DFT results

- isolated slab with 7 metal-atom layers built from bulk ferroelectric Pca21 HfO2 in the (101) orientation, uncapped clean surfaces, c-axis polar: LDA on r2SCAN+rVV10 geometries (remark: not checked against measurements; it may have no barrier to the lower form; only metastable) vacuum level of the positively polarized surface relative to the negatively polarized surface -2.11 eV
- isolated slab with 5 metal-atom layers built from bulk ferroelectric Pca21 Hf0.5Zr0.5O2 in the (111) orientation, polar along c, Hf and Zr ordered in alternate layers, after adsorption of 3 H2O on each face of the 45 Å² cell: r2SCAN on r2SCAN+rVV10 geometries (remark: not checked against measurements; sensitive to the arrangement of H) vacuum level of the positively polarized surface relative to the negatively polarized surface -1.80 eV
- a free-standing (101) film of 8 cation layers cut from polar orthorhombic (Pca21) ZrO2, polar axis c, with 3 NH3 taken up on each face per 37 Å² cell: PBEsol on r2SCAN+rVV10 geometries (remark: not checked against measurements; it may have no barrier to the lower form; sensitive to the arrangement of H; only metastable) vacuum level of the positively polarized surface relative to the negatively polarized surface -1.73 eV